Simulation summary

Tl₃Se₂O₈ (R3̄m) by r2SCAN+rVV10 -> Tl 6s projected DOS at the Fermi level (states/eV per Tl atom) 0.40, Tl 6p projected DOS at the Fermi level (states/eV per Tl atom) 0.010, Se 4p projected DOS at the Fermi level (states/eV per Se atom) 0.011, O 2p projected DOS at the Fermi level (states/eV per O atom) 0.14
Ba2Mo3As3 (P-6m2) by r2SCAN meta-GGA -> Ba 5d projected DOS at the Fermi level (states/eV per Ba atom) 0.10, Mo 4d projected DOS at the Fermi level (states/eV per Mo atom) 0.20, As 4s projected DOS at the Fermi level (states/eV per As atom) 0.001, As 4p projected DOS at the Fermi level (states/eV per As atom) 0.032
Zn₃TiHf (Cmcm) by r2SCAN meta-GGA -> Hf 5d projected DOS at the Fermi level (states/eV per Hf atom) 1.32, Ti 3d projected DOS at the Fermi level (states/eV per Ti atom) 1.13, Zn 3d projected DOS at the Fermi level (states/eV per Zn atom) 0.021
Os₂GdSi₂ (I4/mmm) by r2SCAN meta-GGA -> Gd 5d projected DOS at the Fermi level (states/eV per Gd atom) 0.58, Gd 4f projected DOS at the Fermi level (states/eV per Gd atom) 0.035, Os 5d projected DOS at the Fermi level (states/eV per Os atom) 0.72, Si 3p projected DOS at the Fermi level (states/eV per Si atom) 0.16
Ir₂Mg₂B (Cmmm) by r2SCAN meta-GGA -> Ir 5d projected DOS at the Fermi level (states/eV per Ir atom) 0.17, B 2p projected DOS at the Fermi level (states/eV per B atom) 0.097
CuPt₅Mg₆ (P2/m) by r2SCAN meta-GGA -> Pt 5d projected DOS at the Fermi level (states/eV per Pt atom) 0.12, Cu 3d projected DOS at the Fermi level (states/eV per Cu atom) 0.068
Mn₂YLaSi₂C (Cm) by r2SCAN meta-GGA -> La 5d projected DOS at the Fermi level (states/eV per La atom) 0.19, La 4f projected DOS at the Fermi level (states/eV per La atom) 0.036, Y 4d projected DOS at the Fermi level (states/eV per Y atom) 0.18, Mn 3d projected DOS at the Fermi level (states/eV per Mn atom) 0.32, Si 3p projected DOS at the Fermi level (states/eV per Si atom) 0.15, C 2p projected DOS at the Fermi level (states/eV per C atom) 0.063
AuPd₂Mg₈ (C2/m) by r2SCAN meta-GGA -> Pd 4d projected DOS at the Fermi level (states/eV per Pd atom) 0.099, Au 5d projected DOS at the Fermi level (states/eV per Au atom) 0.045
Al₄GaPt₃Ca₂ (P4̄m2) by r2SCAN meta-GGA -> Ca 3d projected DOS at the Fermi level (states/eV per Ca atom) 0.43, Pt 5d projected DOS at the Fermi level (states/eV per Pt atom) 0.25, Ga 4s projected DOS at the Fermi level (states/eV per Ga atom) 0.059, Ga 4p projected DOS at the Fermi level (states/eV per Ga atom) 0.28, Al 3p projected DOS at the Fermi level (states/eV per Al atom) 0.48
Hf₂InBa₃O₉ (P3̄m1) by r2SCAN meta-GGA -> Ba 5d projected DOS at the Fermi level (states/eV per Ba atom) 0.034, In 5s projected DOS at the Fermi level (states/eV per In atom) 0.001, In 5p projected DOS at the Fermi level (states/eV per In atom) 0.011, Hf 5d projected DOS at the Fermi level (states/eV per Hf atom) 0.012, O 2p projected DOS at the Fermi level (states/eV per O atom) 0.80
Ir₄MgBa₂Si₄ (Cmcm) by r2SCAN meta-GGA -> Ba 5d projected DOS at the Fermi level (states/eV per Ba atom) 0.51, Ir 5d projected DOS at the Fermi level (states/eV per Ir atom) 0.40, Si 3p projected DOS at the Fermi level (states/eV per Si atom) 0.32
Ru₄Dy₃Si₁₂ (Cmce) by r2SCAN meta-GGA -> Dy 5d projected DOS at the Fermi level (states/eV per Dy atom) 0.30, Ru 4d projected DOS at the Fermi level (states/eV per Ru atom) 0.30, Si 3p projected DOS at the Fermi level (states/eV per Si atom) 0.11
V3Ni4P4 (Pm) by r2SCAN meta-GGA -> V 3d projected DOS at the Fermi level (states/eV per V atom) 0.78, Ni 3d projected DOS at the Fermi level (states/eV per Ni atom) 0.21, P 3p projected DOS at the Fermi level (states/eV per P atom) 0.071
Pd₃NbSe₄ (P4̄3m) by r2SCAN+rVV10 -> Pd 4d projected DOS at the Fermi level (states/eV per Pd atom) 1.31, Nb 4d projected DOS at the Fermi level (states/eV per Nb atom) 0.82, Se 4p projected DOS at the Fermi level (states/eV per Se atom) 1.14
CuIrCaGe₂ (I4̄m2) by r2SCAN meta-GGA -> Ca 3d projected DOS at the Fermi level (states/eV per Ca atom) 0.31, Ir 5d projected DOS at the Fermi level (states/eV per Ir atom) 0.60, Cu 3d projected DOS at the Fermi level (states/eV per Cu atom) 0.15, Ge 4s projected DOS at the Fermi level (states/eV per Ge atom) 0.043, Ge 4p projected DOS at the Fermi level (states/eV per Ge atom) 0.34
Fe₂Gd₅B₆ (R3̄m) by r2SCAN meta-GGA -> Gd 5d projected DOS at the Fermi level (states/eV per Gd atom) 0.54, Gd 4f projected DOS at the Fermi level (states/eV per Gd atom) 0.024, Fe 3d projected DOS at the Fermi level (states/eV per Fe atom) 0.94, B 2p projected DOS at the Fermi level (states/eV per B atom) 0.10